Mn$_{2}$VMoO$_{6}$ in P1 by r2SCAN+U → energy of formation -2.13 eV/atom
KNi$_{2}$MnCrF$_{12}$ in Pmm2 by r2SCAN+U → energy of formation -2.62 eV/atom
Ho$_{3}$Cu$_{4}$Ge$_{4}$ in Immm by r2SCAN → energy of formation -0.70 eV/atom
Zn$_{2}$NCl in P$\bar{4}$m2 by r2SCAN+rVV10 → energy of formation -0.59 eV/atom
MgIrO$_{4}$ in I4$_{1}$md by r2SCAN → energy of formation -1.46 eV/atom
Cs$_{2}$LiCo(CN)$_{6}$ in Fm$\bar{3}$m by r2SCAN → energy of formation -0.26 eV/atom
CsLiZrF6 in P6322 by r2SCAN → energy of formation -3.66 eV/atom
GdTaRu2 in Fm-3m by r2SCAN → energy of formation -0.27 eV/atom
SnS$_{2}$O$_{7}$ in P2$_{1}$ by PBE → energy of formation -1.27 eV/atom
Cu2ZnB2S5 in C2221 by r2SCAN → energy of formation -0.53 eV/atom
LiEu2Si3 in C2/m by r2SCAN → energy of formation -0.58 eV/atom
Pb$_{2}$CoTeO$_{6}$ in C2/m by r2SCAN → energy of formation -1.20 eV/atom